According to DFT-r2SCAN, monoclinic La2Co2PbGe3Si2 (space group C2, #5) has a bulk modulus of 97 GPa.
At the PET-OMat-S (machine-learned potential) level, orthorhombic Ir3Fe2Ni2 (space group Cmcm, #63) shows a bulk modulus of 208 GPa.
According to MACE-MPA-0 (machine-learned potential), BaEuCu2Ga4 (space group Amm2) has a bulk modulus of 43 GPa.
At the DFT-PBEsol level, CdZnSiGeAs4 (space group I-4) shows a bulk modulus of 67 GPa.
At the Stillinger-Weber (force field) level, orthorhombic Hg2Zn3S5 (space group Imm2, #44) shows a bulk modulus of 77 GPa.
At the DFT-PBEsol level, MnPd4 (space group I4/m) (remark: not the ground state) shows a bulk modulus of 181 GPa.
At the MACE-MPA-0 (machine-learned potential) level, monoclinic Ti3VZnAlC2 (space group Cm, #8) shows a bulk modulus of 141 GPa.
At the PET-MAD-S 1.6 (machine-learned potential) level, trigonal Nb3V4Sn2 (space group P-3m1, #164) shows a bulk modulus of 142 GPa.